- gallium nitride (GaN), iron–cadmium defect pair (FeGa–CdGa), charge 0, spin 2, about C1 symmetry, nucleus: Ga with 4 N at 1.93 to 1.97 Å, 3.19 Å from the atom with the most spin: DFT-HSE06 nuclear quadrupole coupling constant (NQCC) of gallium-69 10.7 MHz, asymmetry parameter of the electric-field-gradient (EFG) tensor 0.21, spin density integrated over the atom's Voronoi cell 0.011 electrons, l = 0 projected spin population in the atom's PAW sphere 0.003 electrons, net p-electron spin within the atom's projector augmented-wave sphere 0.007 electrons, d-orbital spin population in the atom's PAW sphere 0.002 electrons